[PW6B95-D3(BJ)//ωB97X-D3(BJ)] the gas-phase protolysis WF5I + HI → WF4I2 + HF (remark: the same calculation in ωB97M-V missed its lab check on transition metals' reaction enthalpies): ΔrH(298 K) = 28.8 kJ/mol
[r2SCAN-D4//ωB97X-D3(BJ)] ligand-exchange pathway from Rh(C₂H₅)Cl₂ + Zn(C₂H₅)₂ to Rh(C₂H₅)₂Cl + Zn(C₂H₅)Cl in the gas phase (remark: not checked against measurements; a ground state's spin is unsure): ΔrH(298 K) = -142.8 kJ/mol
[PW6B95-D3(BJ)//ωB97X-D3(BJ)] ligand-exchange pathway from BBr₃ + Al(CH₃)₂Cl to BBr₂Cl + Al(CH₃)₂Br in the gas phase (remark: not checked against measurements): ΔrH(298 K) = -10.1 kJ/mol
[PW6B95-D3(BJ)//ωB97X-D3(BJ)] the gas-phase protolysis Al(CH3CH(CH3)O)(CH3)2 + CH3SH → Al(CH3CH(CH3)O)(CH3S)(CH3) + CH4: ΔrH(298 K) = -110.1 kJ/mol
[PBE0-D3(BJ)//ωB97X-D3(BJ)] gas-phase abstraction Ni(tmeda)Cl₂ + NH₂ → Ni(CH₃N(CH₃)CH₂CHN(CH₃)CH₃)Cl₂ + NH₃, tmeda: tetramethylethylenediamine (remark: the same calculation in ωB97M-V missed its lab check on transition metals' reaction enthalpies; spin-contaminated): ΔrH(298 K) = -86.1 kJ/mol
[CCSD(T)//ωB97X-D3(BJ)] reaction of SiBr(NH₂)₃ with NH₃ to form Si(NH₂)₄ and HBr in the gas phase: ΔrH(298 K) = 32.8 kJ/mol
[CCSD(T)//ωB97X-D3(BJ)] the gas-phase abstraction Al(C2H5)3 + H → Al(C2H4)(C2H5)2 + H2: ΔrH(298 K) = -72.6 kJ/mol
[ωB97M-V//ωB97X-D3(BJ)] the gas-phase ligand exchange MoH2Cp2 + SiCl4 → MoHCp2Cl + SiHCl3 (remark: not checked against measurements): ΔrH(298 K) = 27.6 kJ/mol, reaction Gibbs free energy (T = 100 °C, p = 1 bar) = 21.4 kJ/mol, reaction Gibbs free energy (T = 200 °C, p = 1 bar) = 20.0 kJ/mol, reaction Gibbs free energy (T = 300 °C, p = 1 bar) = 18.7 kJ/mol, reaction Gibbs free energy (T = 400 °C, p = 1 bar) = 17.4 kJ/mol
[ωB97M-V//ωB97X-D3(BJ)] gas-phase protolysis Mo((CH3)3CN)2Cl2 + HCOOH → Mo((CH3)3CN)2(HCOO)Cl + HCl (remark: this method missed its lab check on transition metals' reaction enthalpies): ΔrH(298 K) = 17.5 kJ/mol, reaction Gibbs free energy (T = 100 °C, p = 1 bar) = 27.1 kJ/mol, reaction Gibbs free energy (T = 200 °C, p = 1 bar) = 29.8 kJ/mol, reaction Gibbs free energy (T = 300 °C, p = 1 bar) = 32.3 kJ/mol, reaction Gibbs free energy (T = 400 °C, p = 1 bar) = 34.8 kJ/mol
[rev-vdW-DF2//PBE0-D3(BJ)] gas-phase reaction CH3CH2N(CH3)CH3 → N(CH3)2 + C2H5: ΔrH(298 K) = 315.3 kJ/mol
[ωB97M-V//ωB97X-D3(BJ)] homogeneous gas reaction Ga(CH₃)₃ + F → Ga(CH₂)(CH₃)₂ + HF (abstraction by F): ΔrH(298 K) = -145.4 kJ/mol, reaction Gibbs free energy (T = 100 °C, p = 1 bar) = -154.1 kJ/mol, reaction Gibbs free energy (T = 200 °C, p = 1 bar) = -157.0 kJ/mol, reaction Gibbs free energy (T = 300 °C, p = 1 bar) = -160.0 kJ/mol, reaction Gibbs free energy (T = 400 °C, p = 1 bar) = -163.0 kJ/mol
[PBE0-D3(BJ)//ωB97X-D3(BJ)] ligand-exchange pathway from Nb(CH₃)₂F₃ + Al(CH₃)₃ to Nb(CH₃)₃F₂ + Al(CH₃)₂F in the gas phase (remark: not checked against measurements): ΔrH(298 K) = -22.5 kJ/mol